Task: estimate the DFT-HSE06 result for an iron interstitial defect in corundum (Al2O3) (+3 charge state, S = 1/2, near-Ci symmetry).
Answer: total spin population on the Al atoms 0.00 electrons, total spin population on the Fe atoms 0.97 electrons and total spin population on the O atoms 0.02 electrons

Q: What does PBEsol on HSE06 geometries give for a defect pair of an aluminum monovacancy and a hydrogen interstitial defect in AlN (aluminum nitride) (q = +1, S = 3/2, approximate Cs symmetry) (remark: a state with opposed spins is lower; the ground state is unsure)?
A: The total spin population on the Al atoms is 0.07 electrons, the total spin population on the H atoms is 0.04 electrons and the total spin population on the N atoms is 2.89 electrons.